SnPbSi4C2Ge4 in #8; GAM (remark: doubtful: it includes the strain energy of another functional's geometry); energy of mixing from SnSi2CGe2 and PbSi2CGe2 in the P3m1 structure: -1.989 meV/atom